Bi₂RuO₆ (bismuth ruthenium oxide) (Cm, No. 8) by r2SCAN+rVV10 → theoretical density 8.88 g/cm^3, cohesive energy E_c 4.44 eV per atom
YAu₃P₂ (yttrium gold phosphide) (C2/m, No. 12) by r2SCAN+rVV10 → E_f -0.59 eV per atom
Ta₅Ge (tantalum germanide) (P3̄, No. 147) by r2SCAN → E_f -0.17 eV per atom
SrScRhS₄ (strontium scandium rhodium sulfide) (P2₁/m, No. 11), NM calculation by r2SCAN → E_f -1.68 eV per atom
Lu₂Zn₂O₅ (lutetium zinc oxide) (I4̄2d, No. 122) by r2SCAN → volume per atom 13.1 Å^3/atom
Mn2WO5 (C2/c) by r2SCAN+U → volume per atom 12.0 Å^3/atom
(101̄3) intermetallic Ta₂NbMn₃ surface (P3̄m1, No. 164), NM calculation by r2SCAN → E_vac − E_F 4.29 eV
(110) intermetallic TiMnRuAl surface (F4̄3m, No. 216) by r2SCAN+rVV10 → E_vac − E_F 4.59 eV